Computed values

Formula & Case & Theory & Remark & Result \\
\hline
amorphous In-Zn-O with In:Zn = 1:5 & Zn atom (bonded to 4 O; 3.21 Å from the defect) at an O vacancy holding two H (charge 0; as two H on metals; the missing O was bonded to 2 In and 2 Zn; nearest metals Zn at 2.1 Å, Zn at 2.1 Å, In at 2.2 Å, In at 2.8 Å and Zn at 3.2 Å) & r²SCAN & such values missed their lab check; a learned potential made the glass & C_Q(⁶⁷Zn) 16.9 MHz; electric field gradient asymmetry parameter 0.72 \\
amorphous In-Zn oxide (In:Zn = 1:3) & Zn atom (bonded to 4 O at 1.90 to 2.07 Å), defect-free, quenched sample 6 & LAK on r2SCAN geometries & such values missed their lab check; a learned potential made the glass & C_Q(⁶⁷Zn) -25.8 MHz \\